Calculated properties

(110) orthorhombic RbPS3 surface (Immm), 16.1 Å thick
functional: DFT (r2SCAN)
electron affinity χ: 3.18 eV